Within r2SCAN, brownmillerite Al2Ca2O5 is found to have a root-mean-square displacement of Ca along one axis at 0 K of 0.046 Å, a root-mean-square displacement of Al along one axis at 0 K of 0.044 Å and a root-mean-square displacement of O along one axis at 0 K of 0.054 Å.

Within r2SCAN, tetragonal Ga2MnS4 [P-42m] is found to have a root-mean-square displacement of Mn along one axis at 0 K of 0.050 Å, a root-mean-square displacement of Ga along one axis at 0 K of 0.044 Å and a root-mean-square displacement of S along one axis at 0 K of 0.052 Å.

Within r2SCAN, BiIrTe [P213] is found to have a root-mean-square displacement of Bi along one axis at 0 K of 0.028 Å, a root-mean-square displacement of Ir along one axis at 0 K of 0.028 Å and a root-mean-square displacement of Te along one axis at 0 K of 0.031 Å.

cubic RuFeHfGe [F-43m] was studied in r2SCAN, where its root-mean-square displacement of Hf along one axis at 0 K equals 0.027 Å, its root-mean-square displacement of Fe along one axis at 0 K equals 0.038 Å, its root-mean-square displacement of Ru along one axis at 0 K equals 0.031 Å and its root-mean-square displacement of Ge along one axis at 0 K equals 0.037 Å.

Within r2SCAN+rVV10, monoclinic Ba2SiS4 [P21/m] is found to have a root-mean-square displacement of Ba along one axis at 0 K of 0.042 Å, a root-mean-square displacement of Si along one axis at 0 K of 0.049 Å and a root-mean-square displacement of S along one axis at 0 K of 0.056 Å.

Within r2SCAN+rVV10, orthorhombic CuYBaSe3 [Cmcm] is found to have a root-mean-square displacement of Ba along one axis at 0 K of 0.041 Å, a root-mean-square displacement of Y along one axis at 0 K of 0.040 Å, a root-mean-square displacement of Cu along one axis at 0 K of 0.053 Å and a root-mean-square displacement of Se along one axis at 0 K of 0.042 Å.

Within r2SCAN, hexagonal AuCuY2O4 [P-6m2] is found to have a root-mean-square displacement of Y along one axis at 0 K of 0.039 Å, a root-mean-square displacement of Cu along one axis at 0 K of 0.050 Å, a root-mean-square displacement of Au along one axis at 0 K of 0.037 Å and a root-mean-square displacement of O along one axis at 0 K of 0.055 Å.

Within r2SCAN, fluorite-type NbH2 [Fm-3m] is found to have a root-mean-square displacement of Nb along one axis at 0 K of 0.036 Å and a root-mean-square displacement of H along one axis at 0 K of 0.119 Å.

rhombohedral TiMn3Ba4O12 [R-3m] was studied in r2SCAN+U, where its root-mean-square displacement of Ba along one axis at 0 K equals 0.035 Å, its root-mean-square displacement of Mn along one axis at 0 K equals 0.035 Å, its root-mean-square displacement of Ti along one axis at 0 K equals 0.040 Å and its root-mean-square displacement of O along one axis at 0 K equals 0.056 Å.

Within r2SCAN, monoclinic W3Ta [P2/m] is found to have a root-mean-square displacement of Ta along one axis at 0 K of 0.025 Å and a root-mean-square displacement of W along one axis at 0 K of 0.025 Å.

tetragonal Sn2RuNiTa2 [I-42d] was studied in r2SCAN, where its root-mean-square displacement of Ta along one axis at 0 K equals 0.028 Å, its root-mean-square displacement of Ni along one axis at 0 K equals 0.038 Å, its root-mean-square displacement of Ru along one axis at 0 K equals 0.030 Å and its root-mean-square displacement of Sn along one axis at 0 K equals 0.032 Å.

orthorhombic CuLaSrTe2S [Cmcm] was studied in r2SCAN+rVV10, where its root-mean-square displacement of Sr along one axis at 0 K equals 0.047 Å, its root-mean-square displacement of La along one axis at 0 K equals 0.037 Å, its root-mean-square displacement of Cu along one axis at 0 K equals 0.065 Å, its root-mean-square displacement of Te along one axis at 0 K equals 0.039 Å and its root-mean-square displacement of S along one axis at 0 K equals 0.054 Å.